Relaxed structures from a DFT study of these cases:
- C on O's site with added F near the interface of amorphous Al2O3 on amorphous InGaZnO4
- C on O's site near the interface of amorphous Al2O3 on amorphous InGaZnO4

They can include metastable forms and reference structures, such as a clean host or a free molecule. Learned potentials proposed many of the starting structures, and made any amorphous part.

A periodic cell (Al52CGa20In20O157Zn20, charge +6), relaxed in r2SCAN:
270
Lattice="11 0 0 0 11 0 0 0 25.6374" pbc="T T T"
Ga 8.237 3.68 0.266
O 7.505 9.404 0.325
O 0.244 9.849 0.251
In 2.553 3.851 0.426
O 5.493 7.077 0.432
Zn 6.901 0.205 0.704
Zn 3.542 0.447 0.683
Ga 5.626 5.241 1.02
In 10.851 6.053 1.047
O 5.862 3.23 1.14
O 8.88 5.251 1.08
In 9.379 9.037 1.061
In 3.481 7.422 1.179
O 1.318 7.624 1.217
O 3.769 5.268 1.441
O 9.061 2.612 1.579
Zn 10.945 2.805 1.59
O 0.414 0.902 1.744
O 3.08 2.117 1.702
O 3.272 9.796 1.712
Zn 1.403 9.603 1.837
O 0.945 4.386 2.072
O 5.733 0.249 2.396
O 8.717 10.577 2.443
Ga 5.599 2.089 2.49
O 9.634 7.417 2.52
O 6.358 5.628 2.809
Zn 8.356 5.833 2.887
Ga 10.296 0.28 3.045
O 4.229 7.681 3.179
Zn 8.714 2.891 3.414
O 0.278 9.634 3.445
Ga 2.757 1.992 3.491
In 4.172 9.892 3.582
O 7.009 2.147 3.741
Ga 1.653 4.845 3.657
O 4.501 2.744 3.85
Zn 4.996 4.715 3.884
Ga 10.708 7.829 3.945
O 1.067 6.548 4.014
In 7.316 10.918 4.082
O 2.771 0.406 4.424
O 10.022 1.515 4.384
O 9.351 4.476 4.356
In 5.977 7.378 4.355
O 1.582 3.11 4.495
Zn 2.905 7.116 4.512
O 3.239 5.16 4.644
O 5.919 9.454 4.61
O 7.907 6.967 4.955
Zn 1.315 9.898 5.053
Ga 5.846 2.469 5.347
O 2.934 8.889 5.254
Zn 10.736 3.384 5.351
O 6.167 4.309 5.512
O 8.741 10.086 5.452
O 10.727 8.139 5.742
O 6.783 1.001 5.928
In 8.184 5.117 5.956
O 4.957 6.86 6.186
In 2.746 3.846 6.323
In 9.743 0.647 6.359
O 4.239 2.222 6.357
Zn 2.818 0.722 6.461
In 8.689 8.315 6.556
O 0.838 4.679 6.718
O 0.765 10.816 6.669
Zn 0.359 6.577 6.818
O 9.858 2.681 6.981
In 3.87 8.373 7.065
O 9.386 6.422 7.333
Zn 5.616 5.354 7.359
O 4.211 10.54 7.465
In 6.455 10.837 7.571
O 1.728 7.833 7.728
O 2.136 2.179 7.768
O 7.417 4.53 7.835
O 6.988 8.817 7.816
Ga 0.824 9.462 7.932
O 4.056 4.218 8.006
O 8.488 0.514 8.101
Ga 4.264 2.337 8.253
In 8.133 2.64 8.443
In 0.402 3.389 8.489
O 6.064 1.848 8.597
O 10.093 9.234 8.599
Zn 8.652 5.6 8.958
O 5.348 6.113 9.217
O 4.048 8.441 9.186
O 1.922 10.107 9.346
Ga 3.878 10.323 9.347
O 9.582 3.999 9.526
Ga 3.726 5.194 9.589
In 6.192 7.994 9.605
O 10.854 1.62 9.719
O 1.903 4.446 9.701
Zn 1.653 1.034 9.755
O 3.752 1.264 9.769
Zn 2.15 7.92 9.764
In 9.491 0.088 9.914
Ga 9.85 8.086 10.063
O 5.718 10.272 10.065
O 8.244 7.109 10.161
O 0.383 7.173 10.364
Zn 6.272 1.172 10.456
O 8.117 1.641 10.514
O 4.612 3.768 10.805
O 3.041 6.429 10.914
In 1.043 5.455 11.318
O 9.689 9.508 11.276
In 9.416 2.957 11.459
Ga 3.688 2.087 11.557
O 2.015 1.506 11.662
O 3.409 9.266 11.858
C 4.691 4.328 12
Zn 7.864 6.338 11.989
Ga 4.151 7.45 12.001
O 5.923 7.985 11.959
Zn 5.194 10.108 12.01
O 5.222 1.256 12.195
O 10.964 3.997 12.232
O 8.089 4.493 12.297
O 5.298 5.361 12.279
O 10.087 1.309 12.809
O 3.94 3.685 12.872
Ga 9.869 8.99 13.045
Ga 0.918 1.267 13.091
O 8.362 7.809 13.192
O 0.626 8.232 13.294
Ga 2.293 9.21 13.343
O 1.237 5.523 13.625
O 3.364 7.213 13.602
O 6.365 10.299 13.588
Ga 6.141 1.165 13.849
Ga 6.722 8.478 13.762
Zn 3.222 5.222 13.879
O 7.57 2.301 13.95
Al 8.008 4.048 13.99
Al 0.245 4.059 14.028
O 1.496 10.771 13.966
O 1.221 2.63 14.243
O 9.561 9.979 14.529
Al 0.778 6.977 14.571
O 9.607 3.935 14.715
In 9.291 1.099 14.795
O 7.407 5.505 14.881
O 3.111 9.228 15.062
O 5.797 7.688 15.222
O 10.219 7.196 15.336
O 5.295 1.421 15.484
O 4.125 5.761 15.532
Al 3.656 7.563 15.478
Al 5.847 5.751 15.818
O 1.968 6.819 15.816
Al 1.984 10.429 15.757
O 3.059 3.525 15.86
Al 8.672 6.478 15.896
Al 9.888 8.944 15.948
Al 1.427 2.541 16.069
O 0.689 4.322 16.084
O 7.883 0.334 16.242
O 2.275 1.035 16.317
O 10.58 1.935 16.305
Al 2.386 5.124 16.336
O 8.26 8.223 16.298
Al 4.55 2.814 16.446
O 0.483 9.602 16.402
Al 6.135 0.331 16.62
Al 9.925 3.659 16.627
O 5.829 4.066 16.585
Al 6.589 8.257 16.934
O 5.51 9.745 16.866
O 8.226 2.893 17.034
O 8.982 5.203 17.063
O 6.689 6.377 17.302
O 3.96 7.649 17.38
Al 7.354 4.349 17.498
O 2.722 10.132 17.637
Al 8.137 1.319 17.734
O 4.226 1.974 17.948
Al 4.18 9.283 17.951
O 1.526 2.603 18.085
O 2.546 5.235 18.053
Al 2.61 1.044 18.196
Al 0.987 9.538 18.153
O 6.487 0.938 18.262
O 10.306 3.503 18.492
Al 2.831 6.888 18.576
O 10.238 9.073 18.648
O 1.426 7.915 18.671
O 6.755 8.449 18.709
O 0.905 0.219 18.839
O 9.381 0.83 18.818
Al 10.934 1.816 18.759
Al 1.156 4.299 18.775
O 0.109 5.721 18.936
Al 7.214 6.735 19.13
O 7.503 4.675 19.231
Al 9.451 5.022 19.264
O 8.939 6.798 19.344
Al 10.693 7.409 19.339
Al 5.122 1.5 19.469
O 4.54 9.34 19.672
Al 9.456 10.264 19.685
O 3.395 0.784 19.905
Al 6.31 9.658 20.003
O 3.531 6.687 20.184
O 1.862 4.196 20.443
O 6.024 6.301 20.368
O 0.44 1.898 20.504
O 5.986 2.783 20.451
O 7.976 10.004 20.489
O 5.815 0.327 20.705
Al 0.914 0.17 20.758
Al 6.191 4.549 20.762
O 1.922 9.686 20.798
O 9.757 4.668 20.975
Al 3.624 10.258 20.965
O 0.061 7.421 21.075
O 10.361 10.411 21.146
Al 2.928 5.389 21.195
Al 4.937 7.419 21.271
Al 1.282 2.949 21.559
O 6.219 8.695 21.578
O 4.388 4.494 21.688
Al 6.655 1.613 21.753
Al 1.607 8.129 21.81
Al 0.03 5.738 21.877
O 3.543 8.426 22.066
O 8.28 2.307 22.242
O 1.81 6.26 22.246
Al 7.651 9.58 22.182
O 7.175 4.795 22.294
Al 8.862 4.148 22.42
O 2.666 2.399 22.549
O 1.009 0.408 22.562
O 0.402 3.942 22.668
O 3.92 10.948 22.691
Al 4.158 3.241 22.89
Al 10.602 10.2 22.915
O 7.056 0.074 23.024
O 5.596 2.23 23.112
O 9.733 5.87 23.141
O 5.067 6.677 23.076
O 9.078 9.03 23.055
Al 2.49 0.781 23.311
O 0.763 8.825 23.319
Al 6.511 5.778 23.611
Al 4.079 8.046 23.696
Al 5.379 10.906 23.721
Al 9.226 7.4 23.784
Al 8.668 1.634 23.855
O 9.998 0.491 24.218
O 9.296 3.468 24.235
O 7.505 7.154 24.193
Al 0.07 3.866 24.345
O 5.323 9.194 24.298
O 4.074 3.456 24.657
O 2.798 7.98 24.858
O 2.161 0.437 24.974
Al 5.715 2.625 24.993
O 6.578 4.606 25
Al 1.008 8.334 25.038
O 7.476 1.924 25.176
O 0.977 5.106 25.18
Al 6.496 8.219 25.205
O 5.186 0.803 25.273
O 0.643 2.524 25.348
O 10.222 7.608 25.25
Al 0.448 0.679 25.487

A periodic cell (Al52CGa20In20O157Zn20, charge +4), relaxed in r2SCAN:
270
Lattice="11 0 0 0 11 0 0 0 25.6374" pbc="T T T"
Ga 8.333 3.696 0.271
O 7.524 9.457 0.254
O 0.267 9.896 0.265
In 2.613 3.895 0.568
O 5.633 7.163 0.632
Zn 6.932 0.246 0.726
Zn 3.574 0.439 0.703
Ga 5.731 5.281 1.028
In 9.382 9.062 0.998
O 9.031 5.234 1.12
In 3.56 7.467 1.148
O 5.843 3.231 1.169
In 10.982 6.097 1.175
O 1.393 7.685 1.201
O 3.891 5.29 1.548
O 9.142 2.589 1.567
Zn 0.02 2.904 1.682
O 0.468 0.958 1.786
O 3.249 2.095 1.816
O 3.262 9.834 1.774
Zn 1.394 9.607 1.87
O 1.03 4.444 2.252
O 5.696 0.274 2.387
O 8.703 10.596 2.413
Ga 5.437 2.111 2.508
O 9.634 7.51 2.485
O 6.428 5.638 2.798
Zn 8.425 5.86 2.871
Ga 10.273 0.326 2.998
O 4.268 7.693 3.156
Zn 8.593 2.954 3.329
O 0.269 9.708 3.498
Ga 2.741 1.993 3.591
In 4.229 9.884 3.613
O 6.946 2.172 3.704
Zn 4.785 4.821 3.705
O 0.986 6.67 3.851
In 7.289 0.021 4.044
O 4.449 2.797 3.986
Ga 10.626 7.92 3.977
Ga 1.423 4.838 4.071
In 6.104 7.372 4.213
O 9.38 4.43 4.294
Zn 2.818 7.142 4.308
O 9.875 1.429 4.409
O 1.479 2.947 4.461
O 6.013 9.44 4.534
O 2.901 0.413 4.573
O 3.175 5.237 4.76
O 8.071 6.988 4.85
Zn 1.434 9.938 5.018
Zn 10.684 3.176 5.246
O 6.308 4.443 5.235
O 2.966 8.818 5.258
Ga 5.788 2.66 5.362
O 8.521 10.117 5.582
O 6.436 1.031 5.841
O 10.649 8.199 5.789
In 8.244 5.125 5.89
O 0.798 4.834 6.05
O 5.339 6.966 6.123
In 9.782 0.53 6.372
Zn 2.8 0.661 6.588
In 8.632 8.262 6.568
O 0.814 10.77 6.691
O 4.593 3.157 6.838
In 2.675 4.26 6.824
Zn 0.267 6.548 6.761
O 9.884 2.591 6.951
Zn 5.537 5.169 6.956
In 3.869 8.056 7.024
O 9.336 6.335 7.346
In 6.42 10.734 7.374
O 4.201 10.377 7.462
O 1.706 7.709 7.635
O 2.333 2.233 7.671
O 7.306 4.45 7.729
O 7.053 8.825 7.899
Ga 0.83 9.344 7.886
O 8.431 0.498 8.042
O 3.878 5.592 7.974
In 7.933 2.549 8.418
Ga 4.228 2.272 8.471
In 0.212 2.999 8.527
O 6.007 1.572 8.642
O 10.111 9.162 8.589
O 1.386 4.564 9.013
Zn 8.501 5.49 8.961
O 4.17 8.197 9.157
O 1.968 9.795 9.343
Ga 3.944 10.091 9.355
O 9.34 3.764 9.522
O 10.957 1.236 9.583
Zn 2.226 7.672 9.6
Ga 4.353 5.274 9.734
In 6.332 8.023 9.69
O 3.656 0.926 9.774
In 9.387 10.953 9.851
O 4.185 3.433 9.991
Zn 1.647 0.566 10.072
O 5.999 5.981 10.085
O 8.38 7.095 10.112
Ga 9.963 8.027 10.093
O 5.69 10.037 10.312
O 0.508 7.156 10.411
Zn 6.274 0.907 10.47
O 8.088 1.463 10.582
In 1.073 5.256 10.928
O 3.14 6.218 10.897
Ga 3.688 2.189 11.346
O 9.761 9.469 11.28
In 9.236 2.924 11.529
O 2.014 1.575 11.673
Zn 7.484 6.309 11.779
O 3.396 9.29 11.881
O 0.019 3.902 12.003
Ga 4.087 7.492 11.955
O 5.18 1.258 12.13
O 5.897 7.779 12.114
O 8.139 4.59 12.287
Zn 5.079 10.232 12.321
O 3.769 3.707 12.688
O 10.098 1.396 12.854
Ga 0.942 1.304 13.12
C 5.002 3.883 13.132
O 8.329 7.758 13.13
Ga 9.795 8.932 13.063
O 5.38 5.045 13.328
O 0.548 8.219 13.391
Ga 2.223 9.14 13.36
Ga 5.901 2.179 13.634
O 1.124 5.521 13.644
O 3.271 7.289 13.56
Zn 3.09 5.347 13.7
Al 0.211 4.035 13.781
Ga 6.706 8.31 13.801
O 7.676 2.491 13.924
O 6.216 10.118 13.931
O 1.491 10.775 13.932
Al 8.114 4.248 13.998
O 1.222 2.709 14.238
O 9.521 9.983 14.523
Al 0.676 6.931 14.641
O 9.71 4.066 14.697
In 9.235 1.111 14.798
O 7.472 5.593 14.949
O 3.094 9.247 15.063
O 5.268 1.477 15.241
O 5.719 7.602 15.245
O 4.045 5.757 15.501
O 10.17 7.208 15.486
Al 3.627 7.566 15.472
Al 6.127 10.924 15.56
Al 1.962 10.456 15.727
Al 5.81 5.736 15.758
O 1.935 6.828 15.825
O 3.083 3.482 15.87
Al 9.846 8.977 15.974
O 7.758 0.32 16.134
Al 1.421 2.578 16.075
Al 8.614 6.504 16.061
O 10.564 1.961 16.228
O 2.27 1.057 16.281
Al 2.439 5.104 16.302
O 8.188 8.282 16.288
Al 4.58 2.749 16.406
O 0.736 4.306 16.364
O 0.456 9.666 16.378
O 5.825 4.059 16.528
Al 9.944 3.636 16.661
O 5.508 9.772 16.733
Al 6.526 8.251 16.933
O 8.123 2.769 17.146
O 8.94 5.118 17.114
O 6.698 6.39 17.288
O 3.959 7.723 17.349
Al 7.315 4.273 17.535
O 2.717 10.18 17.633
Al 7.902 1.131 17.739
O 4.329 1.936 17.916
Al 4.211 9.376 17.887
O 2.596 5.254 18.023
O 1.526 2.558 18.111
Al 0.952 9.58 18.115
Al 2.632 1.071 18.168
O 10.289 3.477 18.518
Al 2.77 6.934 18.454
O 6.501 0.516 18.633
Al 1.144 4.32 18.642
O 1.383 7.963 18.61
O 10.19 9.081 18.596
O 9.355 0.792 18.698
O 6.745 8.499 18.692
Al 10.903 1.802 18.797
O 0.886 0.204 18.873
O 0.088 5.741 18.868
Al 7.197 6.764 19.125
Al 9.445 5.024 19.244
O 7.452 4.714 19.254
O 8.928 6.811 19.319
Al 10.687 7.424 19.305
Al 5.145 1.503 19.481
O 4.567 9.357 19.654
Al 9.491 10.302 19.673
Al 6.399 9.961 19.817
O 3.376 0.877 19.874
O 3.473 6.779 20.047
O 5.958 6.376 20.336
O 1.845 4.261 20.38
O 0.451 1.9 20.533
O 6.003 2.797 20.459
O 8.007 10.186 20.525
Al 0.986 0.175 20.778
Al 6.154 4.611 20.784
Al 4.871 7.757 20.811
O 5.596 0.351 20.894
O 2.086 9.755 20.874
O 9.784 4.689 20.96
O 0.121 7.449 21.027
Al 3.776 10.474 20.979
Al 2.95 5.468 21.103
O 10.445 10.368 21.117
Al 1.314 3.011 21.523
O 6.236 8.772 21.47
O 4.383 4.559 21.652
Al 6.606 1.664 21.833
Al 0.076 5.765 21.849
Al 1.684 8.161 21.799
O 3.633 8.28 22.06
O 1.845 6.283 22.215
Al 7.619 9.619 22.157
O 8.274 2.334 22.269
O 7.202 4.845 22.291
Al 8.888 4.178 22.41
O 2.696 2.452 22.544
O 1.018 0.439 22.591
O 0.456 3.985 22.679
O 3.893 10.953 22.78
Al 4.145 3.373 22.947
Al 10.622 10.22 22.908
O 7.018 0.105 23.042
O 9.075 9.067 23.028
O 9.784 5.911 23.114
O 5.612 2.396 23.153
Al 2.489 0.845 23.348
O 0.785 8.837 23.307
O 5.043 6.438 23.604
Al 6.599 5.754 23.692
Al 4.139 7.898 23.68
Al 9.288 7.439 23.775
Al 5.37 10.829 23.763
Al 8.699 1.674 23.875
O 10.016 0.518 24.232
O 9.355 3.501 24.229
O 7.589 7.152 24.227
O 5.348 9.126 24.269
Al 0.14 3.917 24.371
O 4.067 3.487 24.73
O 2.841 8.026 24.846
O 2.175 0.512 25.017
Al 5.728 2.633 25.027
Al 1.052 8.368 25.035
O 6.727 4.602 25.09
O 7.507 1.944 25.196
O 10.287 7.627 25.246
Al 6.531 8.202 25.199
O 5.206 0.799 25.267
O 1.053 5.123 25.267
O 0.657 2.573 25.406
Al 0.462 0.734 25.523

A periodic cell (Al52CGa20In20O157Zn20), relaxed in r2SCAN:
270
Lattice="11 0 0 0 11 0 0 0 25.6374" pbc="T T T"
Ga 8.28 3.7 0.323
O 7.601 9.456 0.261
O 0.277 9.901 0.288
In 2.566 3.893 0.493
Zn 6.886 0.214 0.602
Zn 3.619 0.442 0.657
O 5.722 7.17 0.711
Ga 5.693 5.259 1.062
O 8.966 5.277 1.091
In 10.934 6.109 1.091
In 3.546 7.451 1.12
O 1.372 7.68 1.139
In 9.421 9.037 1.135
O 5.884 3.155 1.195
O 3.843 5.327 1.337
O 3.341 9.709 1.546
O 3.109 2.134 1.582
O 9.015 2.608 1.636
Zn 10.918 2.846 1.704
O 0.383 0.935 1.786
Zn 1.484 9.6 1.879
O 5.633 0.196 2.151
O 0.869 4.455 2.152
Ga 5.73 1.971 2.545
O 9.742 7.427 2.556
O 8.824 10.382 2.701
O 6.409 5.448 2.847
Zn 8.528 5.671 2.974
O 4.317 7.668 3.11
Ga 10.4 0.214 3.164
Ga 2.804 1.897 3.354
In 4.356 9.832 3.405
Zn 8.683 2.725 3.525
O 0.488 9.667 3.565
O 1.272 6.702 3.786
O 7.029 1.815 3.885
O 4.548 2.554 3.876
Zn 4.973 4.564 3.921
Ga 1.359 4.826 3.904
Ga 10.881 7.88 3.962
O 2.928 0.237 4.073
In 6.165 7.264 4.057
O 1.587 2.885 4.242
O 9.168 4.384 4.322
O 9.923 1.406 4.435
In 7.589 10.84 4.519
O 3.2 5.031 4.555
Zn 3.081 7.025 4.566
O 6.074 9.341 4.552
O 7.968 6.85 4.986
Zn 1.721 10.091 5.106
O 3.171 8.824 5.284
Ga 5.659 2.204 5.476
Zn 10.891 2.71 5.505
O 6.154 4.015 5.48
O 0.667 4.664 5.733
O 5.086 6.703 5.827
O 10.693 7.956 5.753
O 8.917 10.1 5.917
In 8.16 4.947 6.034
O 6.494 0.74 6.176
In 2.586 3.745 6.182
O 4.064 2.229 6.577
Zn 0.237 6.28 6.635
In 8.726 8.137 6.619
In 4.737 8.585 6.65
O 1.005 10.449 6.865
O 1.269 2.255 6.957
Zn 5.453 5.179 6.984
O 9.517 2.418 7.131
In 9.926 0.21 7.343
Zn 2.647 0.733 7.284
O 9.376 6.162 7.356
O 6.786 8.676 7.566
O 1.632 7.112 7.692
O 4.131 10.357 7.731
O 3.756 4.613 7.801
O 7.136 4.61 7.89
Ga 0.979 8.813 7.855
In 6.278 10.854 8.081
Ga 4.285 2.814 8.414
O 10.157 8.93 8.395
In 7.88 2.688 8.533
In 0.11 2.954 8.585
O 8.247 0.323 8.693
O 5.909 1.907 8.722
O 4.286 7.753 8.679
Zn 2.93 6.213 8.863
O 2.933 1.629 9.086
Zn 9.222 5.68 9.237
O 10.786 0.942 9.293
O 1.912 9.517 9.329
In 6.272 7.801 9.484
Ga 3.758 9.439 9.475
O 9.407 3.805 9.589
O 1.454 4.089 9.645
Zn 1.506 0.248 9.915
O 5.607 9.844 9.947
O 8.192 7.266 10.062
Ga 9.882 8.157 10.072
O 4.407 3.418 10.231
O 10.752 6.585 10.323
In 9.198 0.405 10.626
Ga 2.53 2.842 10.598
Zn 5.795 2.031 10.726
O 7.783 1.981 10.744
O 3.071 6.258 10.86
O 5.64 6.314 10.988
O 9.821 9.541 11.304
O 1.768 1.36 11.406
Ga 4.436 4.806 11.501
In 1.082 5.407 11.461
O 3.463 9.276 11.528
In 9.057 3.284 11.702
Zn 7.497 6.655 11.929
Ga 4.241 7.484 11.88
Zn 5.349 10.204 12.035
O 2.618 3.989 12.066
O 5.203 1.04 12.208
O 10.911 3.765 12.268
O 8.26 5.002 12.447
O 5.881 8.377 12.366
O 9.963 1.19 12.609
Ga 0.827 1.339 12.942
Ga 9.867 9.055 13.122
C 5.162 4.009 13.163
O 8.381 7.946 13.235
Ga 2.39 9.184 13.195
O 0.607 8.368 13.345
Ga 5.817 2.184 13.518
O 3.31 7.479 13.456
O 0.786 5.686 13.616
O 7.67 2.552 13.782
Zn 3.31 3.647 13.836
O 1.576 10.845 13.758
O 6.051 4.803 13.933
Al 0.129 4.119 14.048
Ga 6.798 8.591 13.973
Al 7.882 4.412 14.069
O 6.523 10.374 14.132
O 1.182 2.638 14.207
Al 0.68 7.097 14.607
O 9.596 10.151 14.572
In 9.14 1.261 14.728
O 9.516 3.945 14.809
O 3.153 9.361 15.026
O 7.665 5.783 15.197
O 5.367 1.629 15.327
Al 3.653 7.618 15.32
O 5.782 7.679 15.298
Al 5.815 5.741 15.492
O 4.059 5.856 15.48
Al 1.964 10.558 15.525
O 10.244 7.424 15.585
Al 6.229 0.097 15.684
O 3.096 3.514 15.807
O 1.949 6.962 15.772
O 0.733 4.365 16.012
Al 9.879 9.169 16.045
Al 1.368 2.592 16.066
Al 2.469 5.237 16.119
O 2.271 1.098 16.247
Al 8.727 6.705 16.225
O 7.857 0.521 16.258
O 10.546 2.013 16.312
O 0.536 9.812 16.346
Al 4.676 2.891 16.416
O 8.226 8.465 16.388
O 5.814 4.24 16.638
Al 9.845 3.699 16.66
O 5.58 9.882 16.799
Al 6.531 8.294 16.966
O 8.119 3.019 17.243
O 9.091 5.297 17.266
O 3.986 7.813 17.322
O 6.83 6.503 17.442
Al 7.311 4.599 17.551
O 2.788 10.308 17.718
Al 7.937 1.361 17.805
O 4.33 2.077 17.915
O 2.528 5.319 17.881
Al 4.24 9.446 17.859
O 1.567 2.663 18.03
Al 2.678 1.155 18.115
Al 1.046 9.7 18.055
Al 2.78 6.995 18.35
O 10.397 3.603 18.493
O 10.234 9.212 18.535
O 1.418 8.07 18.58
O 6.528 0.687 18.653
Al 10.944 1.897 18.73
Al 1.193 4.399 18.682
O 6.758 8.618 18.745
O 0.9 0.302 18.848
O 9.369 0.954 18.762
O 0.18 5.85 18.965
Al 9.495 5.154 19.212
Al 7.262 6.913 19.199
O 7.511 4.851 19.327
Al 10.751 7.559 19.3
O 9.002 6.963 19.377
Al 5.155 1.645 19.468
Al 9.515 10.411 19.637
O 4.58 9.46 19.656
Al 6.41 10.092 19.795
O 3.382 1.018 19.868
O 3.505 6.819 19.955
O 1.939 4.285 20.361
O 6.005 6.496 20.4
O 0.491 1.99 20.482
O 6.034 2.908 20.453
O 8.028 10.274 20.5
Al 1.002 0.26 20.739
Al 6.222 4.718 20.783
Al 4.875 7.861 20.761
O 5.601 0.467 20.879
O 9.806 4.775 20.934
O 2.122 9.843 20.871
Al 3.79 10.606 20.922
O 0.149 7.588 21.032
Al 2.993 5.547 21.064
O 10.467 10.44 21.086
Al 1.347 3.064 21.512
O 6.216 8.893 21.485
O 4.417 4.649 21.647
Al 6.633 1.752 21.812
Al 0.07 5.867 21.801
Al 1.713 8.241 21.801
O 3.637 8.244 22.049
Al 7.644 9.685 22.123
O 8.314 2.378 22.237
O 1.837 6.316 22.154
O 7.243 4.897 22.312
Al 8.937 4.235 22.396
O 1.027 0.53 22.548
O 2.728 2.507 22.531
O 0.412 3.984 22.651
O 3.893 10.978 22.738
Al 4.18 3.44 22.925
Al 10.641 10.284 22.881
O 7.032 0.153 23.01
O 9.087 9.106 22.983
O 5.656 2.485 23.117
O 9.804 5.987 23.083
Al 2.499 0.891 23.333
O 0.807 8.917 23.304
Al 6.612 5.757 23.732
O 5.055 6.437 23.674
Al 4.158 7.896 23.675
Al 5.381 10.812 23.69
Al 9.28 7.497 23.767
Al 8.717 1.72 23.856
O 10.02 0.539 24.196
O 9.324 3.548 24.226
O 7.598 7.168 24.226
Al 0.112 3.898 24.35
O 5.377 9.127 24.274
O 4.08 3.495 24.696
O 2.831 8.013 24.79
O 2.159 0.516 24.981
Al 5.724 2.644 25.011
Al 1.057 8.407 25.035
O 5.199 0.819 25.144
O 6.69 4.584 25.11
O 7.512 1.937 25.162
O 1.028 5.124 25.19
O 10.268 7.675 25.233
Al 6.562 8.207 25.236
O 0.584 2.56 25.396
Al 0.46 0.725 25.546
